Simulation summary

Crystal & Space group & Functional & Result & measured \\
\hline
Hf$_2$NbC$_3$ & No. 71 & DFT-PBEsol & theoretical density 11.44 g/cm³; average nearest-neighbor distance ⟨d$_{NN}$⟩ 2.263 angstrom; cell parameter a 3.215 angstrom; b-axis length 4.545 angstrom; cell length c 9.654 angstrom; avg. distance from Hf to its 6 NNs 2.281 angstrom & - \\
SnGe$_3$S$_5$Se$_3$ & No. 8 & DFT-PBEsol & theoretical density 4.763 g/cm³; average nearest-neighbor distance ⟨d$_{NN}$⟩ 2.465 angstrom; cell parameter a 12.16 angstrom; b-axis length 7.121 angstrom; cell length c 7.143 angstrom; conventional unit cell angle β 124.2 ° & - \\
NaAg$_2$CuI$_4$ & No. 111 & DFT-PBE & theoretical density 4.670 g/cm³; average nearest-neighbor distance ⟨d$_{NN}$⟩ 2.760 angstrom; cell parameter a 6.688 angstrom; cell length c 6.439 angstrom; avg. distance from Na to its 4 NNs 3.045 angstrom; avg. distance from Ag to its 4 NNs 2.885 angstrom & - \\
GeF2 & P41212 & DFT-PBEsol & theoretical density 3.848 g/cm³; average nearest-neighbor distance ⟨d$_{NN}$⟩ 1.892 angstrom; cell parameter a 4.913 angstrom; cell length c 7.910 angstrom; avg. distance from Ge to its 4 NNs 2.059 angstrom & GeF2 (orthorhombic, P212121): density = 3.64 g/cm³ (298 K) \\
PtPdAlZn & No. 69 & DFT-PBEsol & theoretical density 11.69 g/cm³; average nearest-neighbor distance ⟨d$_{NN}$⟩ 2.650 angstrom; cell parameter a 5.662 angstrom; b-axis length 6.977 angstrom; cell length c 11.33 angstrom; avg. distance from Zn to its 12 NNs 2.713 angstrom & - \\
BaSrTi$_2$O$_6$ & No. 225 & DFT-PBEsol & theoretical density 5.646 g/cm³; average nearest-neighbor distance ⟨d$_{NN}$⟩ 2.134 angstrom; cell parameter a 7.885 angstrom; avg. distance from Sr to its 12 NNs 2.788 angstrom; avg. distance from Ba to its 12 NNs 2.788 angstrom & - \\
Ba$_2$SrCaTi$_4$O$_{12}$ & No. 139 & DFT (LDA) & theoretical density 5.576 g/cm³; average nearest-neighbor distance ⟨d$_{NN}$⟩ 2.086 angstrom; cell parameter a 5.493 angstrom; cell length c 15.51 angstrom; avg. distance from Sr to its 12 NNs 2.710 angstrom; avg. distance from Ca to its 12 NNs 2.700 angstrom & - \\
In$_3$Ga$_2$Al$_3$P$_7$N & No. 8 & DFT-PBEsol & theoretical density 4.004 g/cm³; average nearest-neighbor distance ⟨d$_{NN}$⟩ 2.287 angstrom; cell parameter a 25.58 angstrom; b-axis length 3.863 angstrom; cell length c 6.698 angstrom; conventional unit cell angle β 94.37 ° & - \\
Ga$_2$AlZn & No. 8 & DFT-PBE & theoretical density 5.126 g/cm³; average nearest-neighbor distance ⟨d$_{NN}$⟩ 2.508 angstrom; avg. distance from Al to its 7 NNs 2.774 angstrom; avg. distance from Zn to its 7 NNs 2.754 angstrom & - \\
HgSbAsO$_6$ & No. 149 & DFT-PBE & theoretical density 7.002 g/cm³; average nearest-neighbor distance ⟨d$_{NN}$⟩ 1.956 angstrom; cell parameter a 5.166 angstrom; cell length c 5.061 angstrom; avg. distance from As to its 6 NNs 1.880 angstrom; avg. distance from Sb to its 6 NNs 2.014 angstrom & - \\
corundum-type Ga$_2$O$_3$ & - & DFT-PBEsol & theoretical density 6.417 g/cm³; average nearest-neighbor distance ⟨d$_{NN}$⟩ 1.930 angstrom; cell parameter a 5.000 angstrom; cell length c 13.45 angstrom; avg. distance from Ga to its 6 NNs 2.004 angstrom & density = 6.4 g/cm³ (α), a = 4.98, c = 13.43 Å (α) \\
TlInAl$_2$Br$_8$ & No. 2 & rev-vdW-DF2 & theoretical density 4.724 g/cm³; average nearest-neighbor distance ⟨d$_{NN}$⟩ 2.635 angstrom; cell parameter a 6.417 angstrom; b-axis length 7.588 angstrom; cell length c 8.207 angstrom; avg. distance from Tl to its 6 NNs 3.332 angstrom & - \\